Simulation summary

compound & system & method & remark & result \\
\hline
amorphous In-Zn oxide (In:Zn = 1:5) & O atom (bonded to 1 In and 3 Zn at 1.93 to 2.29 Å) (the lower in coupling of 2 such), defect-free, quenched sample 3 & r2SCAN with semicore states & such values missed their lab check; a learned potential made the glass; the sign means little, as η is near 1 & ¹⁷O quadrupole coupling constant (C_Q) -2.25 MHz \\
amorphous In-Ga-Zn oxide (In:Ga:Zn = 2:3:1) & O atom (bonded to 2 In and 1 Ga; to 2 In and 2 Ga without the defect; 2.02 Å from the defect) at an O vacancy (charge 0; the missing O was bonded to 1 In, 1 Ga and 2 Zn; nearest metals Ga at 1.3 Å, Zn at 1.8 Å, Zn at 1.9 Å, In at 2.4 Å and In at 3.3 Å) & HSE06 on r2SCAN geometries & such values missed their lab check; a learned potential made the glass & ¹⁷O quadrupole coupling constant (C_Q) 4.40 MHz \\
a-InZnO (In:Zn = 1:1) & O atom (bonded to 2 In and 2 Zn at 1.96 to 2.28 Å), quenched sample no. 7, free of defects & r2SCAN with semicore states & such values missed their lab check; a learned potential made the glass & ¹⁷O quadrupole coupling constant (C_Q) 1.63 MHz \\
amorphous Ga-Zn oxide (Ga:Zn = 1:1) & O atom (bonded to 2 Ga and 1 Zn; 3.61 Å from the defect) at interstitial H (charge +1; as a hydroxyl; nearest metals Zn at 2.2 Å, Zn at 2.5 Å, Ga at 2.7 Å, Zn at 2.7 Å and Ga at 2.8 Å) & HSE06 on r2SCAN geometries & such values missed their lab check; a learned potential made the glass; includes a lasting rearrangement of the glass & ¹⁷O quadrupole coupling constant (C_Q) 5.71 MHz \\
a-GaZnO (Ga:Zn = 2:1) & O atom (of a hydroxyl; neighbours Ga at 1.91 Å (which has 5 O), Zn at 1.94 Å (4 O); H at 0.975 Å; 0.97 Å from the defect) at interstitial H (charge +1; as a hydroxyl; nearest metals Zn at 2.3 Å, Ga at 2.4 Å, Ga at 2.9 Å, Zn at 3.0 Å and Ga at 3.1 Å) & HSE06 on r2SCAN geometries & such values missed their lab check; a learned potential made the glass; includes a lasting rearrangement of the glass & ¹⁷O quadrupole coupling constant (C_Q) 7.42 MHz; quadrupole asymmetry parameter η 0.65 \\
amorphous In-Ga-Zn oxide (In:Ga:Zn = 3:1:1) & O atom (bonded to 3 In at 2.06 to 2.14 Å), defect-free, quenched sample 6 & LAK on r2SCAN geometries & such values missed their lab check; a learned potential made the glass; the sign means little, as η is near 1 & ¹⁷O quadrupole coupling constant (C_Q) -3.42 MHz \\
amorphous In-Ga oxide (In:Ga = 1:5) & O atom (bonded to 3 Ga; 3.85 Å from the defect) at interstitial H (charge -1; as a hydroxyl; nearest metals Ga at 2.5 Å, Ga at 2.5 Å, Ga at 2.6 Å, Ga at 2.6 Å and Ga at 3.0 Å) & LAK on r2SCAN geometries & such values missed their lab check; a learned potential made the glass; metals trap two of the electrons, and in HSE06 such forms are almost never as stable as charge +1 & ¹⁷O quadrupole coupling constant (C_Q) 3.10 MHz \\
amorphous Ga$_{2}$O$_{3}$ & O atom (neighbours Ga at 1.83 Å (which has 4 O), Ga at 1.87 Å (4 O), Ga at 1.91 Å (5 O); 3.2 Å from the defect) at an O vacancy (charge +2; the missing O was bonded to 3 Ga; nearest metals Ga at 1.8 Å, Ga at 2.1 Å, Ga at 2.4 Å, Ga at 2.8 Å and Ga at 3.3 Å) & LAK on r2SCAN geometries & such values missed their lab check; a learned potential made the glass; the structure isn't a minimum in HSE06; includes a lasting rearrangement of the glass; the sign means little, as η is near 1 & ¹⁷O quadrupole coupling constant (C_Q) 3.74 MHz; quadrupole asymmetry parameter η 0.93 \\
amorphous InGaZnO4 (cooled at 3 K/ps) & O atom (bonded to 1 In, 2 Ga and 1 Zn; 3.07 Å from the defect) at an O vacancy holding one H (charge -1; as H on metal; the missing O was bonded to 3 Ga; nearest metals Ga at 1.7 Å, Ga at 2.0 Å, Ga at 2.2 Å, Ga at 3.0 Å and Zn at 3.3 Å) & LAK on r2SCAN geometries & such values missed their lab check; a learned potential made the glass; metals trap two of the electrons, and in HSE06 such forms are almost never as stable as charge +1 & ¹⁷O quadrupole coupling constant (C_Q) -3.47 MHz \\
amorphous 2:1:3 indium-gallium-zinc oxide & O atom (bonded to 3 In and 1 Zn; 3.56 Å from the defect) at an O vacancy holding one H (charge +1; as H on metal; the missing O was bonded to 2 In and 2 Zn; nearest metals Zn at 2.0 Å, In at 2.3 Å, In at 2.3 Å, Zn at 3.0 Å and Zn at 3.1 Å) & r2SCAN & such values missed their lab check; a learned potential made the glass & ¹⁷O quadrupole coupling constant (C_Q) 3.53 MHz; quadrupole asymmetry parameter η 0.65 \\
amorphous 5:1:3 indium-gallium-zinc oxide & O atom (bonded to 2 In and 2 Zn; 2.99 Å from the defect) at an O vacancy (charge +2; the missing O was bonded to 3 In and 1 Zn; nearest metals Zn at 2.2 Å, In at 2.4 Å, In at 2.5 Å, In at 2.6 Å and In at 3.0 Å) & LAK on r2SCAN geometries & such values missed their lab check; a learned potential made the glass & ¹⁷O quadrupole coupling constant (C_Q) -1.44 MHz \\
amorphous 3:2:1 indium-gallium-zinc oxide & O atom (bonded to 3 Ga; 2.68 Å from the defect) at interstitial H (charge -1; as H on metal; nearest metals In at 1.8 Å, Ga at 1.9 Å, Ga at 2.3 Å, In at 2.6 Å and Ga at 3.7 Å) & r2SCAN & such values missed their lab check; a learned potential made the glass; usually not the lowest form at this charge; includes a lasting rearrangement of the glass & ¹⁷O quadrupole coupling constant (C_Q) 5.47 MHz; quadrupole asymmetry parameter η 0.42 \\
a-GaZnO (Ga:Zn = 1:2) & O atom (bonded to 2 Ga and 1 Zn; 3.62 Å from the defect) at an O vacancy (charge 0; the missing O was bonded to 1 Ga and 3 Zn; nearest metals Ga at 1.4 Å, Zn at 2.0 Å, Zn at 2.4 Å, Zn at 2.5 Å and Ga at 3.4 Å) & HSE06 on r2SCAN geometries & such values missed their lab check; a learned potential made the glass; includes a lasting rearrangement of the glass & ¹⁷O quadrupole coupling constant (C_Q) 5.23 MHz \\
amorphous 1:3:2 indium-gallium-zinc oxide & O atom (bonded to 2 Ga and 1 Zn; to 1 In, 2 Ga and 1 Zn without the defect; 3.48 Å from the defect) at an O vacancy (charge 0; the missing O was bonded to 2 In, 1 Ga and 1 Zn; nearest metals In at 1.8 Å, Zn at 1.9 Å, In at 2.3 Å, Zn at 3.2 Å and Ga at 3.2 Å) & HSE06 on r2SCAN geometries & such values missed their lab check; a learned potential made the glass; includes a lasting rearrangement of the glass & ¹⁷O quadrupole coupling constant (C_Q) 4.24 MHz \\
a-InGaO (In:Ga = 1:1) & O atom (bonded to 1 In and 2 Ga; 2.87 Å from the defect) at an O vacancy holding one H (charge -1; as H on metal; the missing O was bonded to 2 In and 1 Ga; nearest metals Ga at 1.9 Å, In at 2.3 Å, In at 2.5 Å, In at 3.6 Å and Ga at 3.7 Å) & HSE06 on r2SCAN geometries & such values missed their lab check; a learned potential made the glass; it may ionize in a larger cell; metals trap two of the electrons, and in HSE06 such forms are almost never as stable as charge +1 & ¹⁷O quadrupole coupling constant (C_Q) 6.22 MHz \\
amorphous 2:1:2 indium-gallium-zinc oxide & O atom (bonded to 1 In, 1 Ga and 2 Zn at 1.87 to 2.19 Å), quenched sample no. 7, free of defects & LAK on r2SCAN geometries & such values missed their lab check; a learned potential made the glass & ¹⁷O quadrupole coupling constant (C_Q) 2.05 MHz \\